At the r²SCAN level, Va_Cu^0 in CuHf5Rh4 (P4/mmm) (40 atoms/cell) shows a DOS within ~0.4 eV of E_F of 0.773 states/eV per atom.
According to HISS, a neutral Sn vacancy (6-fold site) in LaIr6Sn4 (P-6m2) (33-atom cell) has a DOS within ~0.4 eV of E_F of 0.395 states/eV per atom.